DFT results

bare Si(100), with buckled dimers (p(2×2)), band of the antisymmetric N-C stretch of CH3 bonded to N (mixed with the skeletal bend at Si bonded to N and three Si; rock of CH3 bonded to N; one mode per cell) at the reacting site after the step SiMe3(NMe2) → SiMe3* + NMe2*, 1.2 nm² cell
functional: rev-vdW-DF2
remark: the product may have lower forms
harmonic wavenumber: 1161 cm-1